Q: What does r2SCAN meta-GGA give for antiperovskite Nd3SnN in Pm-3m?
A: The G is 54 GPa and the modulus of elasticity is 133 GPa.

Task: estimate the r²SCAN+U result for monoclinic Bi2CuFeO6 in P21/c.
Answer: cell volume per atom 11.7 Å3/atom

Task: estimate the r2SCAN meta-GGA result for a (1 -1 1)-oriented surface of triclinic GeSi7Ti8 in P-1.
Answer: work function Φ 4.44 eV

Q: What does r²SCAN+rVV10 give for tetragonal Ag2HgSnTe4 in I-4?
A: The total magnetic moment per atom is 0.00 μB per atom.

Task: estimate the r2SCAN meta-GGA result for GaAl3Sb4 in P-43m.
Answer: theoretical density 4.52 g/cm3, formation energy ΔE_cp relative to the most competing phases 2 meV atom⁻¹ and atomisation energy per atom 3.23 eV/atom

Q: What does r2SCAN meta-GGA give for a (2 1 0)-oriented surface of cubic Co7PbPd24 in Pm-3m?
A: The specific surface energy is 1.74 J/m^2.

Task: estimate the r²SCAN+rVV10 result for a (2 0 -1)-oriented surface of monoclinic K2S7Sb4 in C2/c.
Answer: specific surface energy 0.38 J/m^2

Q: What does r²SCAN+rVV10 give for Mg2ZnS3 in Cc?
A: The theoretical density is 2.72 g/cm3, the formation energy ΔE_cp relative to the most competing phases is 48 meV atom⁻¹ and the atomisation energy per atom is 3.82 eV/atom.